HSE06 predicts that a (100)-oriented CaY$_{3}$Zr$_{2}$N$_{6}$ surface in C2/m, monoclinic (14.2 Å thin film) has a work function of 2.40 eV.
PBEsol gives a neutral Cu vacancy (next to 3 Cu, 8 Ni and 1 Ta) in TaNi6Cu5 in P2/m (24-atom cell, from the pure elements) a formation energy of 1.85 eV.
r2SCAN predicts that ScIrCoIn in F$\bar{4}$3m, cubic has a volume of 15.7 Å³ per atom.
r²SCAN+SOC predicts that Sn substituting for In (site 2 of 2) in Ti$_{4}$AuIn$_{3}$ in P4/mmm, tetragonal (1 of 12 replaced) (remark: doubtful: it includes the strain energy of another functional's geometry) has a substitution energy of -0.03 eV.
HSE06 gives a (10$\bar{1}$0)-oriented LaIr surface in P6$_{3}$/mmc, hexagonal (7.7 Å thin film) a density of states within about 0.2 eV of the Fermi level of 0.341 states/eV per atom.
r²SCAN+D4 gives Cs$_{2}$ZnPo$_{2}$ in C2/c, monoclinic a theoretical widest gap near the Fermi level of 1.853 eV and a theoretical gap between filled and empty levels of 1.853 eV.
PBEsol+D3 predicts that neutral antisite Ga on the In sublattice (site 1 of 3) in In$_{3}$Ga$_{3}$SeTe$_{5}$ in Cm, monoclinic (36-atom cell, chemical potentials of the pure elements) (remark: doubtful: it includes the strain energy of another functional's geometry) has a formation energy of 0.00 eV.
SevenNet-l3i5 (machine-learned potential) gives NiTi$_{2}$O$_{5}$ in Cmcm, orthorhombic a volume of 11.6 Å³ per atom.
PBEsol gives SrCa5Ga4P8 in C2 a volume of 22.2 Å³ per atom.
r²SCAN+rVV10 predicts that a neutral Al vacancy (site 1 of 3) in In2GaAl3As6 in P3m1 (36-atom cell, from the pure elements) (remark: doubtful: it includes the strain energy of another functional's geometry) has a formation energy of 3.52 eV.
r2SCAN predicts that a (11$\bar{2}$0)-oriented CaZrP$_{2}$ surface in R3m, rhombohedral (7.6 Å thin film) has an electron affinity of 3.57 eV.
PBEsol gives Sc$_{2}$Cu$_{2}$In in P4/mbm, tetragonal (remark: doubtful: the k-mesh, or the interpolation on it, may be too coarse) a density of states within about 0.4 eV of the Fermi level of 0.683 states/eV per atom.
PBEsol predicts that a (101)-oriented NaBeP surface in P4/nmm, tetragonal (13.0 Å thin film) has a surface energy of 0.83 J/m².
r2SCAN predicts that WS$_{2}$O in Cmme, orthorhombic has a volume of 23.9 Å³ per atom.
r2SCAN predicts that a neutral Zn vacancy in Sc3Co2Zn3 in P-62m (24-atom cell) has a mean outward shift of the defect site's first shell of neighbours of 0.022 Å and a largest shift of a host atom of 0.292 Å.
vdW-DF3-opt1 predicts that a (110)-oriented Ta$_{5}$Rh$_{4}$Pt surface in P4/mmm, tetragonal (8.0 Å thin film) has a work function of 4.72 eV.
OFR2 predicts that Cd substituting for Zn in VNi2Zn in P4/mmm (1 in 8) (remark: doubtful: it includes the strain energy of another functional's geometry) has a substitution energy of 1.09 eV.
SevenNet-l3i5 (machine-learned potential) gives Ta$_{5}$Cu in C2/m, monoclinic (remark: doubtful: it relaxed to a cell whose proportions differ from the given one's by over 8%) a shear modulus (Hill average) of 41.64 GPa, a Young's modulus (Hill average) of 116.5 GPa, a Poisson's ratio (Hill average) of 0.400, a longitudinal speed of sound in a polycrystal of 4.006 km/s, a transverse speed of sound in a polycrystal of 1.639 km/s and an elastic Debye temperature of 213.6 K.
HSE06 gives a 2D sheet of MnS$_{2}$ in P$\bar{3}$m1, trigonal (1 ML) a magnetic moment of 1.00 μB per atom.
PBEsol predicts that ZnCdSb$_{2}$Te$_{4}$Cl$_{2}$ in C2/m, monoclinic has a theoretical band gap of 0.69 eV.
HSE06+D3 predicts that a 2D sheet of MgI$_{2}$ in R$\bar{3}$m, rhombohedral (1 ML) has an ionization energy of 7.08 eV.
HSE06 predicts that Ta substituting for Nb in CsNbCl$_{6}$ in R$\bar{3}$m, rhombohedral (1 of 4 replaced) (remark: doubtful: it includes the strain energy of another functional's geometry) has a substitution energy of -0.55 eV.
HISS gives a (100) film of TaWAu (about 8 Å thick, with Ag for the outermost Au) a theoretical band gap of 0.00 eV.
Stillinger-Weber (force field) gives Zn$_{4}$SSe$_{2}$Te in Amm2, orthorhombic a volume of 23.6 Å³ per atom.